Calculated properties

crystal, symmetry, method, result
ZrBe5, P6/mmm, r2SCAN meta-GGA, "electrical resistivity due to phonon scattering at 300 K in the direction of highest conductivity, calculated with r²SCAN 30.42 uOhm cm; resistivity anisotropy ρ_max/ρ_min (r2SCAN) 1.04; electron-phonon resistivity at 77 K in the Ziman approximation 3.32 uOhm cm; r2SCAN phonon-limited TCR at 300 K 0.44 % per K; Drude mean free time of electrons at 300 K from the r2SCAN functional 12.2 fs; plasma energy ħω_p (r2SCAN) 3.59 eV"
MgNa2P, "P4/nmm, No. 129", r2SCAN meta-GGA, "electrical resistivity due to phonon scattering at 300 K in the direction of highest conductivity, calculated with r²SCAN 8.80 uOhm cm; resistivity anisotropy ρ_max/ρ_min (r2SCAN) 70.50; phonon-limited resistivity at 77 K from the Ziman formula (r2SCAN) 2.38 uOhm cm; r2SCAN phonon-limited TCR at 300 K 0.353 % per K; Drude mean free time of electrons at 300 K from the r2SCAN functional 50.5 fs; plasma energy ħω_p (r2SCAN) 2.72 eV"
AlTcZr2, "P4/mmm, No. 123", r2SCAN meta-GGA, "electrical resistivity due to phonon scattering at 300 K in the direction of highest conductivity, calculated with r²SCAN 22.13 uOhm cm"
ScPd3H, Pm-3m, r2SCAN meta-GGA, "electrical resistivity due to phonon scattering at 300 K in the direction of highest conductivity, calculated with r²SCAN 29.75 uOhm cm; resistivity anisotropy ρ_max/ρ_min (r2SCAN) 1; phonon-limited resistivity at 77 K from the Ziman formula (r2SCAN) 3.02 uOhm cm; r2SCAN phonon-limited TCR at 300 K 0.419 % per K; Drude mean free time of electrons at 300 K from the r2SCAN functional 30.7 fs; plasma energy ħω_p (r2SCAN) 2.32 eV"
InRh3, "P6_3/mmc, No. 194", r2SCAN meta-GGA, "electrical resistivity due to phonon scattering at 300 K in the direction of highest conductivity, calculated with r²SCAN 18.68 uOhm cm"
CaNiGeH, P4/nmm, r2SCAN meta-GGA, "electrical resistivity due to phonon scattering at 300 K in the direction of highest conductivity, calculated with r²SCAN 18.53 uOhm cm"
Cu2LiP2, "I4/mmm, No. 139", r2SCAN meta-GGA, "electrical resistivity due to phonon scattering at 300 K in the direction of highest conductivity, calculated with r²SCAN 8.52 uOhm cm"
HfCu2Be3, P6/mmm, r2SCAN meta-GGA, "electrical resistivity due to phonon scattering at 300 K in the direction of highest conductivity, calculated with r²SCAN 9.61 uOhm cm; resistivity anisotropy ρ_max/ρ_min (r2SCAN) 2.5; phonon-limited resistivity at 77 K from the Ziman formula (r2SCAN) 2.14 uOhm cm; phonon-limited TCR at 300 K 0.406 % per K; Drude mean free time of electrons at 300 K from the r2SCAN functional 11.9 fs; plasma energy ħω_p (r2SCAN) 5.07 eV"
MgRh2Tl, Fm-3m, r2SCAN meta-GGA, "electrical resistivity due to phonon scattering at 300 K in the direction of highest conductivity, calculated with r²SCAN 5.27 uOhm cm; resistivity anisotropy ρ_max/ρ_min (r2SCAN) 1; phonon-limited resistivity at 77 K from the Ziman formula (r2SCAN) 0.94 uOhm cm; r2SCAN phonon-limited TCR at 300 K 0.35 % per K; electron mean free time in the Drude model at 300 K 34.2 fs; plasma energy ħω_p (r2SCAN) 5.21 eV"
LaI, R-3m, r2SCAN meta-GGA, "electrical resistivity due to phonon scattering at 300 K in the direction of highest conductivity, calculated with r²SCAN 27.47 uOhm cm; resistivity anisotropy ρ_max/ρ_min (r2SCAN) 8.84; phonon-limited resistivity at 77 K from the Ziman formula (r2SCAN) 8.64 uOhm cm; r2SCAN phonon-limited TCR at 300 K 0.34 % per K; Drude mean free time of electrons at 300 K from the r2SCAN functional 12.5 fs; plasma energy ħω_p (r2SCAN) 3.17 eV"
PtCd, P4/mmm, r2SCAN meta-GGA, "electrical resistivity due to phonon scattering at 300 K in the direction of highest conductivity, calculated with r²SCAN 2.70 uOhm cm; resistivity anisotropy ρ_max/ρ_min (r2SCAN) 1.68; phonon-limited resistivity at 77 K from the Ziman formula (r2SCAN) 0.78 uOhm cm; r2SCAN phonon-limited TCR at 300 K 0.344 % per K; Drude mean free time of electrons at 300 K from the r2SCAN functional 25.1 fs; plasma energy ħω_p (r2SCAN) 7.26 eV"
TaH, Cccm, r2SCAN meta-GGA, "electrical resistivity due to phonon scattering at 300 K in the direction of highest conductivity, calculated with r²SCAN 7.91 uOhm cm"
L12 Ir3Zr, "Pm-3m, No. 221", r2SCAN meta-GGA, "electrical resistivity due to phonon scattering at 300 K in the direction of highest conductivity, calculated with r²SCAN 9.36 uOhm cm"
MAX-phase GaTi2C, -, r2SCAN meta-GGA, "electrical resistivity due to phonon scattering at 300 K in the direction of highest conductivity, calculated with r²SCAN 10.79 uOhm cm; resistivity anisotropy ρ_max/ρ_min (r2SCAN) 4.92; phonon-limited resistivity at 77 K from the Ziman formula (r2SCAN) 1.55 uOhm cm; r2SCAN phonon-limited TCR at 300 K 0.42 % per K; electron mean free time in the Drude model at 300 K 22.3 fs; plasma energy ħω_p (r2SCAN) 3.87 eV"